According to PBE, CoIr₂NiRu₄ (P4/mmm) (SL with (m, n) = (1, 1)) has a crystallographic density D_x of 14.20 g/cm3, a nearest-neighbor distance averaged over all atoms of 2.630 angstrom, a cell length a of 3.719 angstrom, a cell length c of 7.665 angstrom, an avg. distance from Co to its 12 NNs of 2.648 angstrom and an avg. distance from Ni to its 12 NNs of 2.665 angstrom.
At the LDA level, Ge₃S₂SeSnTe (Pm) (SL with (m, n) = (1, 1)) shows a hole effective mass (harmonic mean over directions) of 0.589 m_e.
According to PBE+D2, a sheet of ZrCl (two layers, parallel, Cl over Zr) has a computed band-gap energy of 0.00 eV.
At the PET-OMAD-S (machine-learned potential) level, GeSiTi₂Zr₂ (Amm2) (SL with (m, n) = (1, 1)) shows a B_0 of 119 GPa.
According to HSE06, a sheet of germanium carbide has a computed smallest direct gap of 2.885 eV.
According to PBE+D3(BJ), MoS₂Se₂W (P6̄m2) (SL with (m, n) = (2, 2)) (remark: doubtful) has a relative permittivity ε_r (electronic contribution, averaged over directions) of 13.32 and a directionally averaged long-wavelength refractive index of 3.650.
At the HSE06@PBE level, a sheet of Al₂SeTe (parallel-stacked bilayer, Se on top of Te) (remark: doubtful) shows an IP of 5.39 eV.
At the BLYP level, WC-type tantalum(IV) carbide shows a N(E) within ~0.4 eV of E_F of 0.767 states/eV per atom.
At the r²SCAN+rVV10 level, Sn2Ge2Se2TeS (Pm) (1 + 1 superlattice) shows a crystallographic density D_x of 5.595 g/cm3, a nearest-neighbor distance averaged over all atoms of 2.632 angstrom, a cell length a of 4.590 angstrom, a lattice constant b of 3.992 angstrom, a cell length c of 11.34 angstrom and a β (conventional cell) of 90.32 °.
At the revPBE+D3(BJ) level, GeMgNa₂O₄ (C2/m) shows a m_e* of 0.36 m_e.
According to PET-OMAD-S+D3(BJ) (machine-learned potential), a sheet of SSeZr (bilayer, 180° twist, S on top of Zr) has an interlayer binding energy of the bilayer of 0.635 J/m2.
At the SevenNet-l3i5 (machine-learned potential) level, KNaNbO₆Ta (R3) (SL with (m, n) = (1, 1)) shows a B_0 of 137 GPa.
According to r2SCAN, CdMg₂S₂Se₂Zn (Cm) (SL with (m, n) = (4, 4)) has a crystallographic density D_x of 4.803 g/cm3, a nearest-neighbor distance averaged over all atoms of 2.601 angstrom, a cell length a of 12.57 angstrom, a lattice constant b of 3.802 angstrom, a cell length c of 13.19 angstrom and a β (conventional cell) of 100.4 °.
According to HSE06, a sheet of tungsten(IV) selenide (parallel-stacked bilayer, Se on top of W) has a computed band-gap energy of 1.95 eV.
At the PBEsol level, Fe2CoNiB4 (Pm) (2 + 2 superlattice) shows a net spin moment of 0.17 μB/atom.
At the LDA level, MoAlN2 (P3m1) shows a N(E) within ~0.4 eV of E_F of 0.604 states/eV per atom.
At the r2SCAN level, Ge₂MoSi₂Zr (Amm2) shows a crystallographic density D_x of 6.846 g/cm3, a nearest-neighbor distance averaged over all atoms of 2.735 angstrom, a cell length a of 4.726 angstrom, a lattice constant b of 4.755 angstrom, a cell length c of 8.388 angstrom and an avg. distance from Mo to its 10 NNs of 2.760 angstrom.
At the HSE06 level, a sheet of cadmium dichloride (180°-twisted bilayer, Cl-on-Cl stacking) shows a computed band-gap energy of 5.23 eV.
According to MS2, BrCl₂CsSn perovskite (P4/mmm) has a m_e* of 0.12 m_e.
At the LDA level, Al₂GaGeNi₄ (P4/mmm) (SL with (m, n) = (2, 2)) (remark: doubtful: it includes the strain energy of another functional's geometry) shows a ΔH_f of -0.48 eV atom⁻¹.
According to PBEsol, Sc2TaNbRu2Fe2 (P4mm) (1 + 1 superlattice) has a net spin moment of 0.02 μB/atom.
At the PET-MAD-S 1.6 (machine-learned potential) level, CdCs₂F₆Pb (Fm3̄m) (SL with (m, n) = (1, 1)) shows a ΔH_f of -2.74 eV atom⁻¹.
At the PBEsol level, Li₂S₆SbTa (R3) (SL with (m, n) = (2, 2)) shows a ΔH_f of -0.69 eV atom⁻¹.
At the LDA level, MoS₂Te₂W (P3m1) shows an atomic volume of 20.0 Å³/atom.
At the LDA level, a sheet of GeSb₂Se₄ (parallel-stacked bilayer, Se on top of Ge) (remark: doubtful) shows an E_vac − E_F of 5.83 eV.
According to PBE, NiPt₂ (Fm3̄m) has a net spin moment of 0.55 μB/atom.
At the PBEsol level, Cd₂SSe (P3m1) shows a cell length a of 4.215 angstrom, a cell length c of 6.884 angstrom, a crystallographic density D_x of 5.265 g/cm3, a nearest-neighbor distance averaged over all atoms of 2.555 angstrom and an avg. distance from Se to its 4 NNs of 2.620 angstrom.
According to PBEsol, AlGa₂InSb₄ (P222) (SL with (m, n) = (1, 1)) has a N(E) within ~0.4 eV of E_F of 0.401 states/eV per atom.
According to HSE06, a sheet of tungsten(IV) sulfide (bilayer, 180° twist, S on top of W) has a computed band-gap energy of 1.96 eV.
At the MACE-MPA-0 (machine-learned potential) level, Ba2SnGeO6 (P4/mmm) (2 + 2 superlattice) shows a ΔH_f of -2.26 eV atom⁻¹.
At the LDA level, LaThZn₄ (Pmmm) (SL with (m, n) = (1, 1)) (remark: doubtful: it includes the strain energy of another functional's geometry) shows a ΔH_f of -0.27 eV atom⁻¹.
According to PBE+SOC, a sheet of germanium(II) selenide (bilayer, parallel stacking, Ge over Ge) (remark: doubtful) has an electron affinity χ of 4.27 eV.